Compound & Case & Method & Remark & Electron collisional ionisation rate coefficient in a Maxwellian plasma with kT_e = 2 eV [m³/s] & Electron collisional ionisation rate coefficient in a Maxwellian plasma with kT_e = 3 eV [m³/s] & Electron collisional ionisation rate coefficient in a Maxwellian plasma with kT_e = 5 eV [m³/s] & Electron collisional ionisation rate coefficient in a Maxwellian plasma with kT_e = 10 eV [m³/s] \\
\hline
gaseous LaH(tBu)2 & name: bis(tert-butyl)hydridolanthanum & binary-encounter-Bethe (BEB) theory on G0W0 levels//ωB97X-D3(BJ) & not checked against measurements & 2.5e-15 & 1.3e-14 & 6.2e-14 & 2.6e-13 \\
gaseous AuMe(PH3) & name: methyl(phosphine)gold & binary-encounter-Bethe (BEB) theory on G0W0 levels//ωB97X-D3(BJ) & not checked against measurements & 6.5e-16 & 4.6e-15 & 2.6e-14 & 1.2e-13 \\
gaseous Sn(tBu) & name: (tert-butyl)tin & binary-encounter-Bethe (BEB) theory on G0W0 levels//ωB97X-D3(BJ) & not checked against measurements & 1.7e-15 & 8.4e-15 & 3.7e-14 & 1.5e-13 \\
gaseous Al(acac) & name: (acetylacetonato)aluminium & binary-encounter-Bethe (BEB) theory on G0W0 levels//ωB97X-D3(BJ) & not checked against measurements & 1.3e-15 & 7e-15 & 3.3e-14 & 1.4e-13 \\
gaseous CoCl(CO)3 & name: tricarbonylchlorocobalt & binary-encounter-Bethe (BEB) theory on G0W0 levels//ωB97X-D3(BJ) & not checked against measurements; a ground state's spin is unsure & 3.6e-16 & 2.7e-15 & 1.7e-14 & 8.9e-14 \\
gaseous ZrCl3(OPh) & name: trichloro(phenoxo)zirconium & binary-encounter-Bethe (BEB) theory on G0W0 levels//ωB97X-D3(BJ) & not checked against measurements & 6.8e-16 & 5.7e-15 & 3.9e-14 & 2e-13 \\
gaseous TiBr4 & name: titanium tetrabromide & binary-encounter-Bethe (BEB) theory on G0W0 levels//ωB97X-D3(BJ) & not checked against measurements & 5.6e-16 & 5e-15 & 3.3e-14 & 1.6e-13 \\
gaseous Y(NCO)3 & name: tris(isocyanato)yttrium & binary-encounter-Bethe (BEB) theory on G0W0 levels//ωB97X-D3(BJ) & not checked against measurements & 2.7e-16 & 2.5e-15 & 1.9e-14 & 1.1e-13 \\